Simulation summary

With r2SCAN+rVV10, we obtain for a 4-atom Ru cluster on α-cristobalite SiO2(101) with 4.9 Cl per nm² (lowest flat-lying form) (remark: the flat form may be barely stable, or a saddle; the flat form isn't level) a minimum Ru-Ru interatomic distance in the cluster of 2.22 Å, a shortest interatomic distance to Cl in the surface of 2.47 Å, a sum of the Bader charges of the cluster atoms of 0.07 e, a Hirshfeld net spin population N↑ − N↓ of the cluster of 0.0 Bohr magnetons and an E$_{adh}$ (vs. isolated cluster at its as-adsorbed geometry, positive if bound) of 1.21 eV.